Al on Zr's site next to Y on Zr's site in HfZrO4 (space group Pc) (polar orthorhombic phase, Hf and Zr in alternate (001) planes, charge 0) was studied in r2SCAN (remark: such values missed their lab check), where its initial-state O 1s binding-energy shift from the perfect crystal (one atom 2.9 Å from the defect's centre, the 2nd highest in value of 3 sorts there) equals -0.09 eV, its initial-state O 1s binding-energy shift from the perfect crystal (one atom 2.9 Å from the defect's centre, the highest in value of 3 sorts there) equals 0.07 eV, its initial-state O 1s binding-energy shift from the perfect crystal (one atom 3.2 Å from the defect's centre) equals -0.08 eV, its initial-state O 1s binding-energy shift from the perfect crystal (one atom 3.6 Å from the defect's centre) equals -0.06 eV, its initial-state O 1s binding-energy shift from the perfect crystal (one atom 4.0 Å from the defect's centre, the lower in value of 2 sorts there) equals -0.29 eV and its initial-state O 1s binding-energy shift from the perfect crystal (one atom 4.0 Å from the defect's centre, the higher in value of 2 sorts there) equals -0.17 eV.